SnCdAgIr (P2_1, No. 4) | PET-OMAD-S (machine-learned potential) | enthalpy of formation -0.02 eV/atom
cadmium monosulfide (P3_121, No. 152) | PBEsol | enthalpy of formation -0.56 eV/atom [measured: CdS (ZnS type): formation enthalpy -162 kJ/mol, or -0.84 eV/atom]
FePTe3 (R-3, No. 148) | rev-vdW-DF2 | enthalpy of formation -0.04 eV/atom
Cu3NaS2 (C2/m, No. 12) | PET-MAD-S 1.6 (machine-learned potential) | enthalpy of formation -0.53 eV/atom